Calculated properties

We ran PBE on orthorhombic ordered Ga₀.₅Al₀.₅As in No. 31 and found that its lattice constant a is 4.064 Å, its unit-cell edge length b is 8.127 Å, its unit-cell parameter c is 5.731 Å, its density is 4.325 g/cm³ and its mean nearest-neighbour distance is 2.483 Å.